Compound & Space group & Case & Method & Remark & Maximum stable charge state, q_max [e] & Lowest stable net charge [e] \\
\hline
3C-silicon carbide & - & Re_Si defect & HSE06 & - & 2 & 0.00 \\
arsenic triselenide (As2Se3) & C2/m & Sn_Se defect, at the 4i position with 3 As nearest neighbours at 2.64 Å on average & r2SCAN+rVV10 with HSE06 band edges & a further charge may be stable; this method missed its lab check & 0.00 & -2 \\